Computed values

We ran HISS on a regular Si atom (as a self-trapping site) near the interface of SiO2 on Si3N4 (0.8 Å from interface 2 in a-SiO2, coordinated by 1 N and 3 O) (remark: one site in one model; shallow levels aren't counted) and found that its stable defect charge from VBM to CBM of amorphous Si3N4 is 0.00 e.